- gaseous SnMe3(OCH2CF3), name: trimethyl(2,2,2-trifluoroethoxo)tin: binary-encounter-Bethe (BEB) theory on G0W0 levels//ωB97X-D3(BJ) (remark: this method missed its lab check) peak total electron-impact ionization cross section 22.1 Å²
- gaseous TePh2, name: diphenyltellurium: binary-encounter-Bethe (BEB) theory on G0W0 levels//ωB97X-D3(BJ) (remark: this method missed its lab check) peak total electron-impact ionization cross section 34.0 Å²